Computed values

| formula | functional | remark | result |
|---|---|---|---|
| Sn(100) on Ca-ended CaTiO3(010) (orthorhombic perovskite structure) | r2SCAN+rVV10 | - | vertical distance across the interface 2.74 Å |
| interface between Cr3Si and GaN(000-1) | r2SCAN with HSE06 band edges | this method failed its lab check | n-type Schottky barrier height 0.65 eV; p-type Schottky barrier height 2.50 eV |
| Cd(0001) on Mo-ended Mo2B(001) (CuAl2 structure) | r2SCAN+rVV10 | - | ideal work of separation 2.71 J m-2; vertical distance across the interface 2.37 Å |
| NaTa0.75Sb0.25O3/Sr0.5Pb0.5Ti0.75Ge0.25O3 on NaTa0.75Sb0.25O3(001) | a dielectric-dependent hybrid + spin-orbit coupling | - | ΔEv (NaTa0.75Sb0.25O3 relative to Sr0.5Pb0.5Ti0.75Ge0.25O3) -1.703 eV; calculated energy gap of NaTa0.75Sb0.25O3 4.882 eV; calculated energy gap of Sr0.5Pb0.5Ti0.75Ge0.25O3 2.644 eV |
| Fdd2 Sr3P4(110) with a P-43m Cu3TaSe4(100) overlayer | r2SCAN+rVV10 with HSE06 band edges | - | ΔEv (Cu3TaSe4 relative to Sr3P4) -0.90 eV; ΔEc (Cu3TaSe4 relative to Sr3P4) -0.01 eV |
| TiSi-terminated Ti5Si3(10−11) (Mn5Si3 structure)/Rh(001) interface | r2SCAN+rVV10 | - | vertical distance across the interface 0.97 Å |
| interface between HfN and InAlAs2(110) | r2SCAN with HSE06 band edges | this method failed a lab check: a barrier's change between two contacts on one III–V crystal; this method failed a lab check: a barrier's change between two nitrides or other such compounds on Si or Ge | n-type Schottky barrier height 0.29 eV; p-type Schottky barrier height 1.07 eV |
| Fd-3m LuIr2(100) deposited on Pm-3n W(100) | r2SCAN+rVV10 | - | ideal work of separation 6.03 J m-2; shortest distance across the interface 2.55 Å; Φ(LuIr2) − Φ(W) 0.55 eV |
| Fd-3m HfW2(100) deposited on C2/c Bi2Ti4O11(100) | r2SCAN+rVV10 | this method failed a lab check: work of separation | ideal work of separation 2.41 J m-2 |
| GaAs0.4375P0.375Sb0.1875/Al0.625Ga0.375As grown on GaAs(001) | HSE06 + spin-orbit coupling | - | ΔEc (Al0.625Ga0.375As relative to GaAs0.4375P0.375Sb0.1875) 0.085 eV; ΔEv (GaAs0.4375P0.375Sb0.1875 relative to Al0.625Ga0.375As) 0.482 eV; calculated energy gap of GaAs0.4375P0.375Sb0.1875 1.388 eV; calculated energy gap of Al0.625Ga0.375As 1.955 eV |
| Fm-3m Ba2MgWO6(110) deposited on F-43m InSb(110) | r2SCAN+rVV10 | - | ideal work of separation 0.58 J m-2; shortest distance across the interface 2.05 Å; interface dipole potential -0.82 eV |
| interface between GdB6 and AlGaN2(0001) | r²SCAN | - | energy per unit interface area 1.26 J m-2 |